First-principles data

rVV10 run on AlB2N3 in R32, #155, under 2 GPa pressure finished: calculated min. direct gap = 2.133 eV